* rhombohedral CsGeCl3 in R3m: r2SCAN meta-GGA calculated min. direct gap 2.37 eV